First-principles data

Within r2SCAN+D3(BJ)-ATM, Ga4Te3S (Cm) is found to have a calculated band gap Eg of 0.92 eV. a (010)-oriented M'-yttrium orthotantalate surface (10.8 Å thin film) was studied in vdW-DF2, where its ionization potential equals 7.76 eV.